DFT results

rutile TiO2 with 1 Ti replaced by V and 1 O by N in a supercell of 16 formula units, lowest arrangement found, stress-free, space group Cm, the ideal rutile cell's axes a ≤ b by LDA (remark: the same calculation in r2SCAN+rVV10 missed its lab check; the cell is polar, so this may be a frozen ferroelectric's response; undoped rutile TiO2 comes out much too soft) => soft-mode frequency along a 73 cm-1, soft-mode frequency along b 73 cm-1, soft-mode frequency along c 88 cm-1, soft-mode share of the ionic permittivity along a 0.12, soft-mode share of the ionic permittivity along b 0.12, soft-mode share of the ionic permittivity along c 0.13
anatase-type TiO2 with Ti-site co-doping by 2 Y and 1 Mo per 16 formula units, lowest arrangement found, stress-free, space group P1, the ideal anatase cell's axes a ≤ b by PBEsol (remark: the same calculation in r2SCAN+rVV10 missed its lab check; the cell is polar, so this may be a frozen ferroelectric's response) => soft-mode frequency along a 243 cm-1, soft-mode frequency along b 241 cm-1, soft-mode frequency along c 299 cm-1, soft-mode share of the ionic permittivity along a 0.22, soft-mode share of the ionic permittivity along b 0.46, soft-mode share of the ionic permittivity along c 0.14
periodically repeated stack of (001)-oriented TiO2 and SnO2 layers on a common anatase lattice, 5 and 1 cation planes in turn, stress-free, space group I-4m2, the ideal anatase cell's axes a ≤ b by LDA (remark: the same calculation in r2SCAN+rVV10 missed its lab check) => soft-mode frequency along a 237 cm-1, soft-mode frequency along b 237 cm-1, soft-mode frequency along c 359 cm-1, soft-mode share of the ionic permittivity along a 0.60, soft-mode share of the ionic permittivity along b 0.60, soft-mode share of the ionic permittivity along c 0.30
SrZrO3-based perovskite alloy with 1 Mg on the Zr sublattice and 2 La on the Sr sublattice per 8 formula units, lowest arrangement found, stress-free, space group P1, pseudocubic axes a ≤ b ≤ c by LDA (remark: the same calculation in r2SCAN+rVV10 missed its lab check; the cell is polar, so this may be a frozen ferroelectric's response) => soft-mode frequency along a 121 cm-1, soft-mode frequency along b 159 cm-1, soft-mode frequency along c 174 cm-1, soft-mode share of the ionic permittivity along a 0.14, soft-mode share of the ionic permittivity along b 0.08, soft-mode share of the ionic permittivity along c 0.11
perovskite SrZrO3 with 1 Ga for Zr and 1 interstitial H in 8 formula units, lowest arrangement found, stress-free, space group P1, pseudocubic axes a ≤ b ≤ c by PBEsol (remark: the same calculation in r2SCAN+rVV10 missed its lab check; the cell is polar, so this may be a frozen ferroelectric's response) => soft-mode frequency along a 197 cm-1, soft-mode frequency along b 194 cm-1, soft-mode frequency along c 116 cm-1, soft-mode share of the ionic permittivity along a 0.11, soft-mode share of the ionic permittivity along b 0.15, soft-mode share of the ionic permittivity along c 0.11
CaTiO3 (perovskite, 8 f.u.) with W-for-Ti substitution (×1) and Ca vacancy (×1), lowest arrangement found, stress-free, space group P1, pseudocubic axes a ≤ b ≤ c by r2SCAN+rVV10 (remark: this method missed its lab check; the perovskite cell's tilts and polarity may come from its cation order; the cell is polar, so this may be a frozen ferroelectric's response) => soft-mode frequency along a 127 cm-1, soft-mode frequency along b 87 cm-1, soft-mode frequency along c 80 cm-1, soft-mode share of the ionic permittivity along a 0.17, soft-mode share of the ionic permittivity along b 0.24, soft-mode share of the ionic permittivity along c 0.28
(Gd, H) co-doped anatase TiO2 (1 Gd_Ti + 1 H_i in 16 f.u.), lowest arrangement found, stress-free, space group P1, the ideal anatase cell's axes a ≤ b by LDA (remark: the same calculation in r2SCAN+rVV10 missed its lab check; functionals disagree on whether it's polar; the cell is polar, so this may be a frozen ferroelectric's response) => soft-mode frequency along a 250 cm-1, soft-mode frequency along b 250 cm-1, soft-mode frequency along c 329 cm-1, soft-mode share of the ionic permittivity along a 0.11, soft-mode share of the ionic permittivity along b 0.25, soft-mode share of the ionic permittivity along c 0.16
SrTiO3-based perovskite alloy with 4 Ba on the Sr sublattice and 4 Zr on the Ti sublattice per 8 formula units, one quasi-random cell, stress-free, space group P1, pseudocubic axes a ≤ b ≤ c by LDA (remark: the same calculation in r2SCAN+rVV10 missed its lab check; the cell is polar, so this may be a frozen ferroelectric's response; omits the quantum motion that keeps real SrTiO3 non-polar) => soft-mode frequency along a 61 cm-1, soft-mode frequency along b 69 cm-1, soft-mode frequency along c 115 cm-1, soft-mode share of the ionic permittivity along a 0.23, soft-mode share of the ionic permittivity along b 0.16, soft-mode share of the ionic permittivity along c 0.12
Sn-substituted perovskite SrZrO3 (4 Sn on Zr sites per 8 formula units), one quasi-random cell, stress-free, space group P-1, pseudocubic axes a ≤ b ≤ c by LDA (remark: the same calculation in r2SCAN+rVV10 missed its lab check) => soft-mode frequency along a 144 cm-1, soft-mode frequency along b 277 cm-1, soft-mode frequency along c 235 cm-1, soft-mode share of the ionic permittivity along a 0.15, soft-mode share of the ionic permittivity along b 0.10, soft-mode share of the ionic permittivity along c 0.10
BaTiO3-based perovskite alloy with 4 Bi on the Ba sublattice and 4 Sc on the Ti sublattice per 8 formula units, one quasi-random cell, stress-free, space group Cc, pseudocubic axes a ≤ b ≤ c by r2SCAN+rVV10 (remark: this method missed its lab check; the cell is polar, so this may be a frozen ferroelectric's response) => soft-mode frequency along a 54 cm-1, soft-mode frequency along b 54 cm-1, soft-mode frequency along c 54 cm-1, soft-mode share of the ionic permittivity along a 0.11, soft-mode share of the ionic permittivity along b 0.11, soft-mode share of the ionic permittivity along c 0.13
Ruddlesden-Popper Ca4Zr3O10, (001) film at -2% biaxial strain, space group P21/c, the ideal Ruddlesden-Popper cell's axes a ≤ b by LDA (remark: the same calculation in r2SCAN+rVV10 missed its lab check; the Ruddlesden-Popper cell can't hold tilts that may lower it; r2SCAN+rVV10 missed a lab check of how strain shifts anatase's soft mode) => soft-mode frequency along a 125 cm-1, soft-mode frequency along b 125 cm-1, soft-mode frequency along c 67 cm-1, soft-mode share of the ionic permittivity along a 0.13, soft-mode share of the ionic permittivity along b 0.13, soft-mode share of the ionic permittivity along c 0.59
(001)-oriented SrTiO3/SrZrO3 perovskite superlattice, 2 and 2 cation planes in turn, stress-free, space group Pmc21, pseudocubic axes a ≤ b by r2SCAN+rVV10 (remark: this method missed its lab check; the cell is polar, so this may be a frozen ferroelectric's response; omits the quantum motion that keeps real SrTiO3 non-polar) => soft-mode frequency along a 262 cm-1, soft-mode frequency along b 262 cm-1, soft-mode frequency along c 115 cm-1, soft-mode share of the ionic permittivity along a 0.15, soft-mode share of the ionic permittivity along b 0.15, soft-mode share of the ionic permittivity along c 0.23
anatase-phase TiO2 doped with 3 Ti-site and 1 interstitial B per 16-formula-unit cell, lowest arrangement found, stress-free, space group P1, the ideal anatase cell's axes a ≤ b by PBEsol (remark: the same calculation in r2SCAN+rVV10 missed its lab check) => soft-mode frequency along a 269 cm-1, soft-mode frequency along b 277 cm-1, soft-mode frequency along c 347 cm-1, soft-mode share of the ionic permittivity along a 0.08, soft-mode share of the ionic permittivity along b 0.07, soft-mode share of the ionic permittivity along c 0.16